Calculated properties

Calculations on one impact of a neutral 25 eV Kr atom on amorphous SiO2 with fluorine, reconstructed (incident along the normal, on a line that passes 0.56 Å from F 1.4 Å below the top and 0.92 Å from Si 2.3 Å below the top, slab at 0 K) with r2SCAN molecular dynamics (remark: the slab is thin for this impact; one trajectory, not a mean; a learned potential made the glass) yield a greatest depth of the Kr (below the host's highest atom, negative above it) of 2.38 Å.